Formula & Space group & Functional & Remark & Formation energy [eV atom⁻¹] \\
\hline
Sc3InGaN5 & Imm2 & SevenNet-0+D3(BJ) (machine-learned potential) & - & -1.27 \\
Mg2Zn3Te5 & Imm2 & DFT (PBEsol) & - & -0.56 \\
BiGaO3 & Cm & DFT (PBEsol) & - & -1.59 \\
TaNiCu2 & P4mm & hybrid DFT (HSE06) & - & 0.06 \\
TiHg2Cu3 & P-3m1 & hybrid DFT (HSE06) & - & 0.07 \\
In4NAs3 & Pmm2 & DFT (LDA) & doubtful: it includes the strain energy of another functional's geometry & -0.09 \\
SrCa2Au & P4mm & hybrid DFT (HSE06) & doubtful: it includes the strain energy of another functional's geometry & -0.35 \\
SrCaSn2Te4 & P2/m & hybrid DFT (HSE06) & - & -1.03 \\
Ti4IrCu3 & P4mm & DFT (PBEsol) & - & -0.27 \\
NiPdAg2O4 & P2/m & DFT (r2SCAN) & - & -0.54 \\
PbZn3Se3Te & R3m & DFT (PBEsol) & - & -0.46 \\
Ga3Pt2 & P-3m1 & DFT (PBEsol) & - & -0.61 \\